Computed values

formula	space group	system	theory	density [g/cm³]	mean distance to the nearest neighbour [Å]	lattice constant a [Å]	lattice constant b [Å]	lattice constant c [Å]
Be2Si2P3As	P1	P1 order with 58% unlike pairs	HSE	2.945	2.187	6.304	6.309	7.276